DFT results

## MnIrS3 in R-3, No. 148, T = 600 K
r2SCAN results
wavenumber below which modes carry 50% of the heat in a polycrystal with 100 nm grains: 58 cm^-1
wavenumber below which modes carry 90% of the heat in a polycrystal with 100 nm grains: 142 cm^-1

## NaCuSe in P4/nmm, No. 129
HSE06+SOC results
intrinsic thermopower at 600 K with a scattering rate proportional to the density of states: -974 μV K⁻¹
intrinsic thermopower at 900 K with a scattering rate proportional to the density of states: -646 μV K⁻¹

## Cs2PdSb2 in Cmcm, No. 63
r2SCAN+rVV10 results
r.m.s. amplitude of vibration of antimony parallel to the a axis at 298 K: 0.150 Å
u_rms(Sb) along b at 298 K: 0.185 Å
root-mean-square displacement of antimony along the c axis at 298 K: 0.157 Å

## LiSr2CoN2 in P42/mnm, at 300 K
r2SCAN results
κ_L: 9.0 W/(m K)
isotope-pure lattice thermal conductivity (LTC): 9.1 W/(m K)
phonon thermal conductivity κ_ph in grains of size 100 nm: 6.0 W/(m K)
lattice thermal diffusivity: 4.6 mm²/s
constant-volume heat capacity: 1.98 MJ/(m³ K)
specific-heat-weighted anharmonic phonon linewidth in percent of frequency: 1.6

## Ta4N5 in I4/m, No. 87, T = 600 K
r2SCAN results
median free path ℓ of the phonons that carry heat: 31 nm
median group velocity v_g of the heat carriers: 2.9 km/s
τ_median of heat-conducting phonons: 10 ps

## α-BaAlF5
r2SCAN results
remark: signs depend on the cell's orientation
piezoelectric matrix element e14 (stress-charge form): -0.13 C/m2
piezoelectric matrix element e25 (stress-charge form): 0.02 C/m2
piezoelectric matrix element e36 (stress-charge form): -0.15 C/m2

## Ba4AgSb3O12 in Im-3m, No. 229
r2SCAN results
square root of the per-axis mean-square displacement (MSD) of Ag at 0 K: 0.036 Å
square root of the per-axis mean-square displacement (MSD) of Ba at 0 K: 0.037 Å
square root of the per-axis mean-square displacement (MSD) of Sb at 0 K: 0.029 Å
square root of the per-axis mean-square displacement (MSD) of O at 0 K: 0.066 Å

## BaGa2As2O7 in R32, No. 155, holes
r2SCAN+SOC results
maximum power factor per unit relaxation time (PF/τ) at 300 K: 18 ×10¹⁰ W/(m K² s)
maximum power factor per unit relaxation time (PF/τ) at 600 K: 23 ×10¹⁰ W/(m K² s)
maximum power factor per unit relaxation time (PF/τ) at 900 K: 23 ×10¹⁰ W/(m K² s)